First-principles data

Calculations on TiScSi (space group P4/nmm) with GGA-PBE yield a net magnetic moment of 0.0 μB per atom.
With r2SCAN+rVV10, we obtain for BeCN2 (space group Cm) a calculated band gap of 3.5 eV.